{"compound": "Co₂Zn₁₁", "space_group": "I4̄3m, #217", "method": "LAK", "remark": "doubtful", "DOS near EF (about ±0.4 eV) [states/eV per atom]": 0.390}